rev-vdW-DF2 predicts that Rh substituting for one Ru atom 2.3 Å beneath the stepped Ru(10-15) surface has a h_Rh above the clean-surface top atomic plane of -2.32 Å, an off-centre displacement of the rhodium atom of 0.02 Å, a shortest Rh–Ru distance of 2.57 Å, a net charge on rhodium (Bader partitioning) of -0.15 e and a Δr_max (host atoms) of 0.02 Å.